First-principles data

Within PBEsol, a neutral Te-on-Ca antisite (site 1 of 2) in Ca2AgTeO6 in P1 (30-atom cell) is found to have an average nearest-neighbor outward relaxation at the defect site of -0.172 Å and a maximum atomic displacement in the host lattice of 0.588 Å.
Within r2SCAN, a neutral Ca-on-Au antisite defect (CaAu) (next to 10 Au and 2 Ca) in Au₇Ca in Fm3̄m (32-atom cell) is found to have an average nearest-neighbor outward relaxation at the defect site of 0.038 Å and a maximum atomic displacement in the host lattice of 0.163 Å.
A neutral missing Nb atom (VNb) (site 2 of 3) in Mo₄Nb₃ in R3m (28-atom cell) was studied in r2SCAN, where its average nearest-neighbor outward relaxation at the defect site equals -0.033 Å and its maximum atomic displacement in the host lattice equals 0.111 Å.
Within r2SCAN, a neutral missing Sc atom (VSc) in BiCu₂Sc₂ in P4/mbm (30-atom cell) is found to have an average nearest-neighbor outward relaxation at the defect site of 0.027 Å and a maximum atomic displacement in the host lattice of 0.068 Å.
Within r2SCAN, a neutral Ag vacancy in Mg2AuAg in P4/mmm (32-atom cell) is found to have an average nearest-neighbor outward relaxation at the defect site of -0.057 Å and a maximum atomic displacement in the host lattice of 0.057 Å.
Within r2SCAN, a neutral Pd vacancy in TiPdNi4 in F-43m (24-atom cell) is found to have an average nearest-neighbor outward relaxation at the defect site of -0.010 Å and a maximum atomic displacement in the host lattice of 0.021 Å.
Within r2SCAN, a neutral missing Mg atom (VMg) in Cu₂MgO₄ in I4₁/amd (28-atom cell) is found to have an average nearest-neighbor outward relaxation at the defect site of 0.188 Å and a maximum atomic displacement in the host lattice of 0.237 Å.
Within r2SCAN, a neutral Te-on-Cr antisite defect (TeCr) (next to 2 Se and 4 Te) in Cr₅Te₆Se₂ in C2/m (26-atom cell) is found to have an average nearest-neighbor outward relaxation at the defect site of 0.177 Å and a maximum atomic displacement in the host lattice of 0.204 Å.